DFT results

Crystal  System  Functional  Result
substitutional Al at a top-layer Ni site of the Ni-terminated δ-Ni₂Si(100) surface  crystal axes b, a, c in order of increasing length  rev-vdW-DF2  perpendicular height of aluminum measured from the outermost atoms of the clean surface 0.23 Å; distance of Al from the ideal lattice position 0.26 Å; shortest Al–Si distance 2.51 Å; shortest Al–Ni distance 2.54 Å; Bader net atomic charge Q(Al) 1.37 e; maximum host-atom displacement 0.30 Å
hexagonal MoSi₂(10-11) surface (Si-terminated) containing one Al-on-Mo point defect at a depth of 4.6 Å  -  rev-vdW-DF2  perpendicular height of aluminum measured from the outermost atoms of the clean surface -4.51 Å; distance of Al from the ideal lattice position 0.05 Å; shortest Al–Si distance 2.57 Å; shortest Al–Mo distance 3.11 Å; Bader net atomic charge Q(Al) 1.75 e; maximum host-atom displacement 0.11 Å
Ru/Si-terminated CsCl-type RuSi(110) with one Ru atom replaced by Al at a depth of 2.2 Å  -  rev-vdW-DF2  perpendicular height of aluminum measured from the outermost atoms of the clean surface -2.02 Å; distance of Al from the ideal lattice position 0.19 Å; shortest Al–Ru distance 2.56 Å; shortest Al–Si distance 2.61 Å; Bader net atomic charge Q(Al) 1.85 e; maximum host-atom displacement 0.37 Å